Simulation summary

crystal, space group, case, theory, remark, result, lab value
AsBiLa4PSb, P2/m, -, r2SCAN meta-GGA, -, ρ 6.378 g/cm3; mean distance to the closest neighbouring atom 3.134 Å; unit-cell edge length a 7.774 Å; cell parameter along the b axis 4.488 Å; unit-cell edge length c 7.844 Å; β angle of the conventional unit cell 109.3 deg, -
Cu3Ir4Pb2, P-3m1, -, MS-PBEl, -, DOS within ~0.2 eV of EF 0.544 states/eV per atom, -
TaRu5Al4, P4/mmm, -, HSE06 hybrid DFT, -, DOS within ~0.2 eV of EF 0.404 states/eV per atom, -
ZrV2, I4/mmm, -, r2SCAN meta-GGA, -, phonon-induced electrical resistivity parallel to the basal plane at 300 K 58.37 μΩ·cm; c-axis resistivity due to electron-phonon scattering at 300 K 80.36 μΩ·cm; EPC constant λ 1.082; electron mean free path λ (300 K) 1.800 nm, "ZrV2 (Laves phase, Fd-3m): electron–phonon coupling constant = 0.88"
AsCsLi4PRb, Pmm2, -, DFT (PBEsol), -, volume 25 Å³/atom, -
C2F4GaLu3, Cm, -, r2SCAN meta-GGA, doubtful: two programs disagree under PBEsol, ρ 7.892 g/cm3; unit-cell edge length a 14.54 Å; β angle of the conventional unit cell 100.1 deg, -
AlMgSc, Imma, -, HSE06 hybrid DFT, -, DOS within ~0.2 eV of EF 0.635 states/eV per atom; GH 47.61 GPa; modulus of elasticity (Hill average) 115.7 GPa; νH 0.215; longitudinal acoustic velocity (polycrystalline average) 7.081 km/s; aggregate shear-wave velocity VS 4.268 km/s, -
InPdTi, Cmcm, with the lattice vectors of HfPdIn, HSE06 hybrid DFT, -, calculated band gap 0.0 eV, -